First-principles data

| compound | space group | method | calculated direct band gap [eV] |
|---|---|---|---|
| MgCd2ZnS4 | Cm | HSE06@PBE | 2.629 |